Computed values

chlorine monofluoride (ClF) (space group P21/c) (under 4.5 GPa) was studied in HSE06+D3, where its lowest optical phonon at the zone centre (negative if imaginary) equals 77.86 cm⁻¹.

Within HSE06, TiTaNbIr (space group F-43m) (biaxially strained by -1% in the (001) plane) is found to have a lowest optical phonon at the zone centre (negative if imaginary) of 156.9 cm⁻¹.

Within rVV10, In2CdF4 (space group I4/mmm) (biaxially strained by +1.2% in the (001) plane) is found to have a lowest optical phonon at the zone centre (negative if imaginary) of 53.98 cm⁻¹.

Lu2MoO6 (space group I-42m) was studied in PBEsol, where its lowest optical phonon at the zone centre (negative if imaginary) equals 71.59 cm⁻¹, its mean electronic relative permittivity equals 4.340, its long-wavelength refractive index (mean over directions) equals 2.083 and its birefringence (extraordinary less ordinary index) equals -0.031.

Ti3AlC (space group Pm-3m) (-1.2% biaxial strain in the (001) plane) was studied in HSE03, where its lowest optical phonon at the zone centre (negative if imaginary) equals 220.8 cm⁻¹.

CdAgRhH6 (space group F-43m) was studied in PBEsol, where its lowest optical phonon at the zone centre (negative if imaginary) equals -422.5 cm⁻¹, its mean electronic relative permittivity equals 7.192, its long-wavelength refractive index (mean over directions) equals 2.682 and its birefringence (extraordinary less ordinary index) equals 0.000.

In8NP7 (space group P-4m2) was studied in PET-OMat-S (machine-learned potential), where its lowest optical phonon at the zone centre (negative if imaginary) equals 59.91 cm⁻¹, its mean lattice thermal conductivity at 300 K equals 31.89 W/(m K), its lattice thermal conductivity across the c axis at 300 K equals 31.90 W/(m K), its lattice thermal conductivity along the c axis at 300 K equals 31.87 W/(m K) and its mean lattice thermal conductivity at 300 K with a single isotope of each element equals 32.06 W/(m K).

Ba3NbSn2O9 (space group P-3m1) was studied in MACE-MPA-0 (machine-learned potential), where its lowest optical phonon at the zone centre (negative if imaginary) equals 83.03 cm⁻¹.